Compound  Symmetry  Case  Theory  Remark  Result
tetragonal GaPt4Ca2Si3  P-4m2  neutral H in an interstitial position, relative to the pure elements, supercell of 40 atoms  DFT-PBEsol  -  E_f 0.22 eV
tetragonal AuVNb2 (110) surface  P4/mmm  t_film = 6.8 Å  r2SCAN+SOC  -  surface energy per unit area 1.98 J/m²
monoclinic KCNSe (010) surface  P21/c  t_film = 3.7 Å  DFT-HSE06  -  E_vac − E_VBM 5.85 eV
tetragonal YLa6S8  I4/mmm  neutral missing S atom (5-fold site), 30-atom supercell  DFT-HSE06  -  average DOS within approximately ±0.4 eV of the Fermi level 0.367 states/eV per atom
trigonal MoW2SiC4 (11-20) surface  P3m1  t_film = 6.2 Å  DFT (LDA)  doubtful: the cells may differ in a second way, such as a distortion that only some of them made, so their differences needn't come from the stated change  average DOS within approximately ±0.2 eV of the Fermi level 0.346 states/eV per atom
Ag2TeI4  I4/m  (100) surface, 16.0 Å film  DFT-HSE06  -  E_vac − E_VBM 6.78 eV
RbCN5O2  P1  P substituting for N (site 4 of 5), 1 in 20  DFT-HSE06  doubtful  energy of substitution -4.69 eV
trigonal InAuLu  P31m  Ga on the Au site (next to 3 In and 6 Lu), 1 in every 9 substituted  r2SCAN+SOC  -  average DOS within approximately ±0.4 eV of the Fermi level 0.333 states/eV per atom
monoclinic Ti2ZrSe6  C2/m  -  rVV10  -  lowest zone-center optical phonon frequency (negative if imaginary) -47.77 cm⁻¹
orthorhombic SnPb3SeTe3  Pmm2  -  DFT (LDA)  -  computed highest occupied to lowest unoccupied eigenvalue gap 0.117 eV
tetragonal MoLa2O5  I4/m  Fe on the Mo site, 1 in every 4 substituted  vdW-DF-cx  doubtful: it includes the strain energy of another functional's geometry  energy of substitution 1.17 eV
tetragonal Cs2TeCl4Br2  I4/mmm  -  OFR2  doubtful: it includes the strain energy of another functional's geometry  formation enthalpy -1.40 eV per atom
trigonal Zr3HfSb2P2  P3m1  -  DFT-r2SCAN  -  lowest zone-center optical phonon frequency (negative if imaginary) 86.88 cm⁻¹
HfSn4S9Se  -  neutral S vacancy (site 9 of 9) in a sheet, 30-atom cell, from the pure elements  DFT-PBEsol  -  E_f 1.64 eV
orthorhombic PtCoRuTa  Pmmm  Rh on the Co site, 1 in every 8 substituted  DFT-HSE06  -  energy of substitution -1.38 eV
vanadium aluminium carbide MAX phase  P63/mmc  Cu on the Al site, 25% Cu-doped  PBEsol+DMFT  -  largest lasting magnetic moment of any d shell in the paramagnetic regime 0.196 μB; largest unscreened (instantaneous) d-shell local moment 1.801 μB
In2SnBr2I2  C2/m  (110) surface, 12.4 Å film  r2SCAN+rVV10+SOC  doubtful: it includes the strain energy of another functional's geometry  surface energy per unit area 0.20 J/m²
MgZr2Sn  I4/mmm  neutral Mg-on-Zr antisite, 36-atom cell, from the pure elements  DFT-HSE06  doubtful: it includes the strain energy of another functional's geometry  E_f 0.55 eV
triclinic Sn2KSe4  P1  -  DFT-r2SCAN  -  computed largest Eg near the Fermi energy 1.605 eV; computed highest occupied to lowest unoccupied eigenvalue gap 1.605 eV
SrRh2Bi2  P21/m  -  DFT-PBEsol  -  V/N 23.8 Å^3/atom
HgZn4Te5  R3m  (11-20) surface, 8.7 Å film  PET-OMAD-S (machine-learned potential)  -  surface energy per unit area 0.25 J/m²
hexagonal BiInMnZr6  P-6  -  PET-OMat-S (machine-learned potential)  -  K0 92 GPa
trigonal SnPd6Ca2 (0001) surface  P-3m1  t_film = 11.9 Å  r2SCAN+D3(BJ)+SOC  -  surface energy per unit area 1.31 J/m²
tetragonal Pt5Co3 (110) surface  P4/mmm  t_film = 9.5 Å  BEEF-vdW  -  magnetization M 0.96 Bohr magnetons per atom
tetragonal NiPd3 (100) surface  I4/mmm  t_film = 7.6 Å  DFT-HSE06  doubtful: it includes the strain energy of another functional's geometry  surface energy per unit area 1.19 J/m²
monoclinic SnGe6S3Te4  Cm  I on the S site (next to 3 Ge), 1 in every 6 substituted  DFT-HSE06  doubtful: it includes the strain energy of another functional's geometry  energy of substitution 0.87 eV
orthorhombic AlZnY2  Amm2  -  DFT-r2SCAN  -  average DOS within approximately ±0.4 eV of the Fermi level 0.882 states/eV per atom
monoclinic Hg2As3Br (010) surface  C2/c  t_film = 9.3 Å  DFT-PBEsol  -  computed E_gap 0.00 eV
monoclinic Au4Pd4RuBa3  P2  -  DFT-PBEsol  -  computed E_gap 0.00 eV
tetragonal AlNiHf4 (101) surface  P4/mcc  t_film = 6.1 Å  DFT-r2SCAN  -  surface energy per unit area 1.97 J/m²
orthorhombic Al3Ga3Y2  Pmmm  -  vdW-DF3-opt2  -  average DOS within approximately ±0.4 eV of the Fermi level 0.360 states/eV per atom
NaBaHgBi  F-43m  neutral Na vacancy, 32-atom cell, from the pure elements  DFT-HSE06  doubtful: it includes the strain energy of another functional's geometry  E_f 1.74 eV